Calculated properties

At the WC level, RbO in P6_3/mmc, No. 194 shows an energy relative to the P-62m structure of 37.15 meV/atom.
At the PET-OMAD-S (machine-learned potential) level, tantalum nitride in P6_3mc, No. 186 shows an energy relative to the P-62m structure of 436.1 meV/atom.